Calculated properties

## ZrO2 (P42/nmc), Co on Zr's site
r2SCAN results
remark: this charge state isn't settled
Co site-projected magnetic moment inside the PAW augmentation sphere, defect charge +4: 2.22 Bohr magnetons
Co site-projected magnetic moment inside the PAW augmentation sphere, defect charge +3: 0.96 Bohr magnetons
Co site-projected magnetic moment inside the PAW augmentation sphere, defect charge 0: 3.22 Bohr magnetons
Co site-projected magnetic moment inside the PAW augmentation sphere, defect charge -1: 3.05 Bohr magnetons
Co site-projected magnetic moment inside the PAW augmentation sphere, defect charge -2: 2.68 Bohr magnetons